DFT results

## (2×1)-reconstructed Si(100) surface with each dimer atom capped by a single H, band of the Si-H stretch of SiH bonded to three Si (one mode per cell) at the reacting site before the step Si-H* + Si(nPr)(OMe)3 → Si-Si(nPr)(OMe)2* + MeOH, A_cell = 1.2 nm²
rev-vdW-DF2 results
harmonic vibrational wavenumber ν̃: 2081 cm⁻¹

## O-covered Ru(10-10) at a coverage of 2.2 O atoms/nm², starting from the clean surface, reaction O(g) → O(surface), A = 0.92 nm² per surface cell
r2SCAN+rVV10 results
remark: this method missed its lab check; r2SCAN+rVV10's magnetism here may be an artefact
avg. reaction energy, zero to current coverage: -5.75 eV

## O1 Zn1, Ge substituting for Zn
DFT (r2SCAN) results
Bader charge of the Ge atom in charge state +2: 2.43 e

## heavily tin-doped 3C-SiC (F-43m) with 1.56% carbon-site substitution (7.6×10²⁰ cm⁻³), periodic charge-neutral doping, pristine r2SCAN lattice constants, SOC not included
LAK on r2SCAN geometries results
remark: not checked against measurements
number of free carriers per dopant atom in the host bands: 0.00

## amorphous Al2O3 film surface with an areal OH density of 7.2/nm², reaction O-H* + MoO2Br2 → O-MoO2Br* + HBr at a full inhibitor layer of aniline (bound by aniline + OH* → C6H6N* + H2O; 4.5 per nm²), less one molecule per cell,, slab cell with a surface area of 1.11 nm²
optB88-vdW//r2SCAN+rVV10 results
remark: not checked against measurements; from a constrained structure, not a true saddle; one patch of a glass that a learned potential made; the products lie above the transition state; the slab has a lower form
transition-state energy relative to the separated reactants: 0.37 eV
inhibitor-induced shift in transition-state energy (inhibited minus uninhibited surface, each at its best site): 1.32 eV

## scandium-doped tetragonal Hf0.5Zr0.5O2 (space group P42/nmc) with Sc on 12.5% of its cation sites and compensating vacancies on 3.12% of its O sites, stress-free, Hf14Zr14Sc4O62 SQS supercell, one configuration
r2SCAN+rVV10 results
effective coordination number (ECN) of Sc: 6.3
mean Sc bond length: 2.146 angstrom
effective coordination number (ECN) of Hf: 6.9
mean Hf bond length: 2.146 angstrom
effective coordination number (ECN) of Zr: 6.8
mean Zr bond length: 2.159 angstrom

## H3PO4-assisted aqueous Si–N bond hydrolysis at Si(OH)2-NH in the cyclic silicon nitride cluster model Si(OH)2NH(SiH2NH), associative attack at 1 molar etchant, with 3 more water molecules included explicitly
PBE0-D3(BJ)/SMD//B3LYP-D4 results
remark: this method missed its lab check; the change with temperature is unreliable; ωB97M-V's Si-N barriers are far below those from measured etch rates
log10 of the pseudo-first-order Eyring rate constant per bond in s⁻¹ at 80 °C and 1 mol/L etchant: 9.7
log10 of the pseudo-first-order Eyring rate constant per bond in s⁻¹ at 160 °C and 1 mol/L etchant: 8.5

## thermal-mode ALD Rh on Rh(111) (precursor: RhCl3, co-reactant: (CH3)3CNH2), doses: 10 Pa for 2 s then 100 Pa for 10 s, with 5 s purges
a mean-field microkinetic model on rev-vdW-DF2 (worse than guessing on published processes) results
remark: this model missed its lab check; by-products leave only because the model's crowding weakens their binding; unlimited, CVD-like growth from an endless supply of gas; growth may be false, as a reactant would probably just condense
net Rh loading per cycle at T = 300 °C: 3.1 atoms/nm²

## Al2O3 film on the As-terminated In0.5Ga0.5As(001) substrate, O atom (bonded to 4 Al at 1.85 to 1.93 Å; 5.6 Å into the amorphous Al2O3 from the interface) in a stack
r2SCAN ΔSCF on HSE06 geometries results
remark: atoms' shifts narrowly missed their lab check; one small model of the interface; the alloy is an ordered stand-in
O 1s CLS vs. mean BE inside a-Al2O3: -0.41 eV

## reaction Ti(NH2)CpCl* → TiCp(NH)Cl* + H* on N/Ti-terminated TiN(100)
RPBE//rev-vdW-DF2 results
Ea from the adsorbed reactant: 1.09 eV

## hydroxylated monoclinic HfO2(-111), with 2.3 terminal OH and 2.3 bridging OH per nm², C atom (in C6H17HfN2; bonded to 2 H, N and C; one of 2 alike) of the adsorbed product of the step O-Hf(NEtMe)3* → O-HfH(NEtMe)2* + MeN=CHMe (earlier: Hf(NEtMe)4 binds at O-H and loses NEtMe as HNEtMe), coverage 0.76 per nm²
PBEsol ΔSCF on r2SCAN+rVV10 geometries results
remark: not checked against measurements; the product may have lower forms
C 1s CLS relative to C bonded to 2 H, one N and one C in an isolated Hf(NEtMe)4 molecule: -0.18 eV

## Hf2InC MAX phase, after r2SCAN structural relaxation
hybrid DFT (HSE06) results
⟨vF⟩: 8.35 ×10⁵ m/s

## precursor complex for gas-phase formation of Ru(NH2)(OH)F4 by addition of RuOF4 and NH3, singlet spin state
ωB97X-D3(BJ) results
interatomic distance R(H-N) for the bond cleaved during the reaction: 1.02 angstrom
Mayer bond order for the hydrogen–nitrogen bond that undergoes cleavage in the reaction: 0.96
r(Ru–N) for the bond made in the reaction: 2.14 angstrom
Ru-N Mayer bond order (bond formed by the reaction): 0.59
r(H–O) for the bond made in the reaction: 2.52 angstrom
H-O Mayer bond order (bond formed by the reaction): 0.00

## amorphous In-Ga-Zn oxide (In:Ga:Zn = 3:1:2), In atom (neighbours O at 2.05, 2.14, 2.15, 2.15 and 2.31 Å; nearest metal In at 3.20 Å; 2.2 Å from the defect) at an O vacancy (charge +1; the missing O was bonded to 3 In; nearest metals In at 2.0 Å, In at 2.0 Å, In at 2.2 Å, Ga at 3.5 Å and Zn at 3.7 Å)
DFT (r2SCAN) results
remark: a learned potential made the glass; this form is never the stable one in HSE06
s-orbital spin population in the atom's PAW sphere: 0.013 electrons
np↑ − np↓ within the atomic PAW sphere: 0.010 electrons
d spin density integrated over the atom's PAW sphere: 0.005 electrons

## amorphous SiO2 with 4.1 Si-CH3 per nm², C atom (in C4H8O; bonded to H, O and C, and to C of the surface) of reacted butanal (turned into C5H11O (with CH3 from the slab, on Si)), coverage 0.69 per nm²
r2SCAN ΔSCF on r2SCAN+rVV10 geometries results
remark: not checked against measurements; one small patch, and a learned potential made the glass; other products may be lower
core-level C 1s binding-energy shift (relative to C bonded to H, O and C in gaseous butanal): -2.62 eV
initial-state part of the C 1s shift (relative to C bonded to H, O and C in gaseous butanal): -1.12 eV
final-state (screening) part of the C 1s shift (relative to C bonded to H, O and C in gaseous butanal): -1.50 eV

## Si-doped wurtzite Al0.75Sc0.25N with Si on 6.25% of cation sites and charge-compensating vacancies on 2.08% of cation sites, (0001) film, -3% epitaxial strain, one Al32Sc12Si3N48 SQS supercell, single-domain state
r2SCAN+rVV10 results
piezoelectric tensor component e33 at fixed internal coordinates: -0.67 C/m2
e33 − e33^(0), with e33^(0) the clamped-ion term: 2.10 C/m2
clamped-ion elastic modulus C33: 448 GPa

## (001) face of bare monoclinic WO3, ordered monolayer of the thiol C11H24OS (R-SH → RS* + H*, R = 11-hydroxyundecyl, H* on a surface anion), grafting density 1.84 molecules/nm², 1 per simulation cell
rev-vdW-DF2 results
remark: protons moved, so the layer isn't quite the equation's product
tail gauche bond count: 0 per cell
average number of bonds between adsorbate and surface, Nb: 1 per molecule
S(molecule)–W(surface) bond length: 2.81 angstrom

## amorphous In-Ga mixed oxide with a molar In-to-Ga ratio of 1:1, O atom (neighbours Ga at 1.89 Å (which has 5 O), In at 2.13 Å (5 O), In at 2.21 Å (6 O); 2.94 Å from the defect) at an O vacancy (charge +1; the missing O was bonded to 3 In and 1 Ga; nearest metals Ga at 1.8 Å, In at 2.3 Å, In at 2.6 Å, In at 2.7 Å and Ga at 3.6 Å)
HSE06 on r2SCAN geometries results
remark: not checked against measurements; a learned potential made the glass; this form is never the stable one in HSE06
isotropic hyperfine interaction constant of the ¹⁷O nucleus: -53.8 MHz
¹⁷O hyperfine coupling Axx (smallest-magnitude principal value): -43.6 MHz
principal ¹⁷O HFCC (middle in magnitude): -44.6 MHz
¹⁷O hyperfine coupling Azz (largest-magnitude principal value): -73.3 MHz

## an adlayer of (CH3)3CN on Si-terminated tetragonal WSi2(112), 1.66 nm² cell
RPBE//rev-vdW-DF2 results
remark: not checked against measurements; the surface itself rearranges; a forced packing, past saturation
adlayer formation energy per adsorbate at 4.8 nm⁻², from CH4(g), NH3(g) and H2(g): 5.37 eV

## amorphous In-Ga-Zn-O (In:Ga:Zn = 1:3:2), O atom (neighbours Ga at 1.81 Å (which has 4 O), Ga at 1.81 Å (3 O), Zn at 1.97 Å (4 O); 3.06 Å from the defect) at an O vacancy holding one H (charge 0; as H on metal; the missing O was bonded to 2 Ga and 1 Zn; nearest metals Ga at 1.8 Å, Ga at 1.9 Å, Zn at 2.6 Å, Ga at 3.5 Å and Zn at 3.6 Å)
LAK on r2SCAN geometries results
remark: a learned potential made the glass; this form is never the stable one in HSE06
s-orbital spin population in the atom's PAW sphere: 0.008 electrons
np↑ − np↓ within the atomic PAW sphere: 0.063 electrons

## aqueous oxidation of the Si-B bond of SiH2(OH)-BH3⁻ (a cluster model of boron-doped silicon) by H2O2, +3 explicit H2O, 1 M etchant, 1-step oxidation
r2SCAN-D4/SMD//B3LYP-D4 results
remark: this method missed its lab check; B3LYP-D4 and ωB97M-V disagree, so the saddle may be misplaced
Gibbs free energy barrier at 25 °C (largest rise from the reactants or any preceding minimum): 76.3 kJ/mol
log10 of the pseudo-first-order Eyring rate constant per bond in s⁻¹ at 25 °C and 1 mol/L etchant: -0.6

## bare monoclinic ZrO2(-111), Si atom (in H2ISi; bonded to 2 H and I, and to O of the surface) of reacted SiH2I2 (split into H2ISi (on O and Zr) and I (on Zr)), coverage 0.75 per nm²
HSE06 ΔSCF on r2SCAN+rVV10 geometries results
remark: its lab check passed, but had no case like this; other products may be lower
EB(Si 2p3/2) (adsorbate-free surface E_vac = 0, calibrated to one experimental line): 106.97 eV

## cleavage of the Zr–O bond by H3PO4 in water for the Zr(OH)3-OZr(OH)3 cluster model of ZrO2, plus 3 explicit H2O, etchant conc. 1 M, route beginning with attachment of the incoming group to the metal
LC-ωPBE-D3(BJ)/SMD//B3LYP-D4 results
remark: this method missed its lab check; includes the metal's uptake of water; the metal may hold too few waters; forms with a further bridge, which can be much lower, were left out
ΔG(separated reactants → reactant complex) at 25 °C: -84.7 kJ/mol
G_rel of the 1st TS (forming Zr–O bond, 25 °C, zero at separated reactants): -77.2 kJ/mol
ΔG of the first intermediate (bond unbroken, new non-aqua ligand on the metal) vs. separated reactants at 25 °C: -121.7 kJ/mol
Gibbs energy of the Zr–O bond-forming transition state (TS2) at 25 °C measured from the reactants at infinite separation: -79.1 kJ/mol
Gibbs free energy of the second intermediate (bond intact, new non-water ligand on the metal) relative to the separated reactants at 25 °C: -115.1 kJ/mol
Gibbs free energy of TS3 (2 H transfers) relative to the separated reactants at 25 °C: -74.0 kJ/mol

## a-SiCN:H (21 at.% H, Si46N32C26H28), reaction Si-H + HF → Si-F + H2 of one molecule with one Si-H bond, at one 1.47 Å bond picked for a low transition state, with the attacked Si bonded to 1 H, 2 N and 1 C, and the leaving H to 1 Si, in the product
r2SCAN+rVV10 results
remark: the glass is a bond-switching model
interatomic distance from the attacked Si center to the F of the reacting molecule: 1.62 angstrom

## Zr substituting for Ni at the Σ9 (221)[1-10] symmetric tilt grain boundary in CsCl-type NiAl, one solute atom per 0.74 nm²
DFT (r2SCAN) results
remark: not checked against measurements; a lower, rearranged form isn't counted; the cut leaves faces that lie above the crystal's plain ones
effect of solute on work of separation, per solute atom, Rice-Wang (positive = cohesion-enhancing, negative = embrittling), without solute rearrangement to other surface sites: -1.30 eV
solute-induced change in work of separation, without solute migration to a more stable surface site: -0.28 J m⁻²
E(solute at its as-cleaved free-surface site) − E(solute substituted in bulk NiAl): -2.94 eV

## the (301)[010] symmetric tilt grain boundary in β-Sn
DFT (PBEsol) results
remark: the same calculation in r2SCAN missed its lab check; may depend on the cell's size; sensitive to the k-points
grain boundary energy per unit area: 0.084 J m⁻²

## gaseous Cu(O2CH)2, name: bis(formato)copper
binary-encounter-Bethe (BEB) theory on Hartree-Fock orbitals with an ωB97M-V threshold results
remark: not checked against measurements; its ionization threshold is unsure; Hartree-Fock's electronic state may differ from DFT's
electron-impact TICS at 12 eV: 0.140 Å²
electron-impact TICS at 15 eV: 0.692 Å²
electron-impact TICS at 20 eV: 2.28 Å²
electron-impact TICS at 30 eV: 5.60 Å²
electron-impact TICS at 50 eV: 9.15 Å²
electron-impact TICS at 70 eV: 10.6 Å²

## amorphous In-Ga-Zn-O (In:Ga:Zn = 5:1:6), O atom (bonded to 2 In and 1 Zn; 3.22 Å from the defect) at interstitial H (charge -1; as H on metal; nearest metals In at 1.8 Å, Zn at 2.2 Å, Zn at 2.5 Å, Zn at 3.2 Å and In at 3.3 Å)
HSE06 on r2SCAN geometries results
remark: such values missed their lab check; a learned potential made the glass; usually not the lowest form at this charge
¹⁷O NMR quadrupolar coupling parameter C_Q: 3.31 MHz

## substitutional fluorine impurity (F_O) in an amorphous oxide of Ga and Zn in the atomic ratio 1:2, in place of an O atom that was bonded to four Zn atoms at 1.90, 1.92, 1.95 and 2.04 Å
hybrid DFT (HSE06) results
remark: a learned potential made the glass; not checked against measurements; one site in one model
ΔE for filling V_O with ½F2 (q = 0 → +1, EF = E_CBM, negative if favorable): -3.82 eV
ΔE for filling V_O with ½F2 (q = +2 → +1, EF = E_CBM, negative if favorable): -4.61 eV

## amorphous In-Ga mixed oxide with a molar In-to-Ga ratio of 2:1, O atom (bonded to 1 In and 2 Ga; 3.87 Å from the defect) at interstitial H (charge -1; as a hydroxyl; nearest metals In at 2.5 Å, Ga at 2.5 Å, In at 2.6 Å, In at 2.6 Å and In at 2.9 Å)
DFT (r2SCAN) results
remark: such values missed their lab check; a learned potential made the glass; it may ionize in a larger cell; metals trap two of the electrons, and in HSE06 such forms are almost never as stable as charge +1; includes a lasting rearrangement of the glass
¹⁷O NMR quadrupolar coupling parameter C_Q: 4.23 MHz
EFG asymmetry parameter η: 0.64

## gaseous OsO2Cl, name: chlorodioxoosmium
binary-encounter-Bethe (BEB) theory on Hartree-Fock orbitals with an ωB97M-V threshold results
remark: not checked against measurements; Hartree-Fock's electronic state may differ from DFT's
maximum total electron ionization cross section σ_max: 9.29 Å²
electron ionization (EI) cross-section peak energy: 88 eV

## Ni1 Si1 (space group Pnma), antisite disorder, long-range order parameter S = 0.50, with 1 fully ordered and 0 fully disordered
r2SCAN on PBEsol geometries results
remark: the lattice partly rebuilt itself on relaxing; a cell changed shape, which a film might not allow
N(EF): 0.33 states/(eV atom)
per-atom energy increase over the pristine crystal: 0.202 eV atom⁻¹